First-principles data

trigonal C6NbTa4V in P-3m1, #164, neutral antisite vanadium on the Ta sublattice (site 1 of 2), pure-element reservoirs, 48-atom supercell / PET-OMat-S (machine-learned potential) / formation energy: 0.55 eV
V5Cu in C2/m, Ag substituting for Cu, 1 in 4 / DFT-r2SCAN / electronic density of states near the Fermi level (within about 0.4 eV): 1.089 states/eV per atom
monoclinic IrSiTe(010) surface in P2_1/c, #14, 12.5-Å-thick slab / DFT-HSE06 / conduction band minimum below the vacuum level: 4.64 eV
rhombohedral AuCrTe2(11-20) surface in R-3m, #166, 3.9-Å-thick slab / DFT-PBEsol / net spin moment: 0.75 μ_B/atom
monoclinic Al6AsNSb4 in C2, #5, neutral Sb vacancy (VSb) (site 1 of 4), 36-atom supercell / DFT-r2SCAN / average outward displacement of the defect's nearest neighbors: -0.406 Å / maximum change in position of a host atom: 0.631 Å
hexagonal titanium disulfide in P6_3mc, #186, two-dimensional (2D) nanosheet, 1-layer-thick film / HSE06+D3 / energy of cleavage: 0.28 J m⁻²
Mo3Co3Al2 in R32, Sn substituting for Al, 1 in 8 / DFT-r2SCAN / substitution energy E_sub: 1.21 eV
Au3InSbBi in P21/m / PET-OMAD-S (machine-learned potential) (remark: doubtful: it relaxed to a cell whose proportions differ from the given one's by over 8%) / G_VRH: 17.74 GPa / Young's modulus (Voigt–Reuss–Hill average): 49.44 GPa / polycrystalline Poisson's ratio ν (Hill average): 0.394 / polycrystalline longitudinal sound velocity: 2.792 km s⁻¹ / polycrystalline shear wave velocity: 1.169 km s⁻¹ / ΘD (elastic): 140.3 K
K2NiF4-type potassium tetrafluorozincate(100) surface, 10.2-Å-thick slab / DFT-HSE06 / calculated min. direct gap: 6.535 eV
tetragonal Ca4Sr3Zn in P4/mmm, #123, neutral C interstitial defect (C_i), 32-atom supercell / DFT-HSE06 / electronic density of states near the Fermi level (within about 0.4 eV): 0.853 states/eV per atom
CaAuCuGe2 in I-4m2, (100) surface, 10.6 Å film / DFT-PBEsol / surface formation energy: 1.03 J m⁻²
trigonal Hf4S4Se6Ti in P3m1, #156, neutral Se self-interstitial (Se_i), pure-element reservoirs, 45-atom supercell / PET-OMat-S+D3(BJ) (machine-learned potential) / formation energy: 1.73 eV